Compound & Space group & Method & Result \\
\hline
CdMn4S5 & I4/m & r2SCAN, at 300 K with vibrations & r2SCAN volume at room temperature including vibrational effects 18.26 Å3/atom \\
beta-NaFeO2-type magnesium tin nitride & - & HSE06 & 300 K lattice thermal conductivity (LTC) along a from the Peierls–Boltzmann equation using HSE06 46.19 W m⁻¹ K⁻¹; bb component of the lattice thermal conductivity tensor at room temperature (BTE with HSE06 force constants) 44.91 W m⁻¹ K⁻¹; HSE06 lattice thermal conductivity κ_lat in the c direction at room temperature from the phonon Boltzmann equation 48.94 W m⁻¹ K⁻¹; Λ50 at room temperature (phonon BTE, HSE06) 409.5 nm; isotropic average of κl at room temperature in the absence of isotopic disorder (HSE06 Boltzmann transport calculation) 51.37 W m⁻¹ K⁻¹; fractional four-phonon scattering rate Γ4/Γ_tot of heat-carrying phonons at room temperature from the HSE06 Boltzmann transport equation (BTE) 2.5 % \\
Tb3Al & Pm-3m & r2SCAN with the coupling to phonons & electronic specific heat coefficient γ calculated with r2SCAN 18.46 mJ/(mol K²) \\
Be6Al6C3Se5S4 & P2 & HSE06 & computed bandgap energy 2.6 eV \\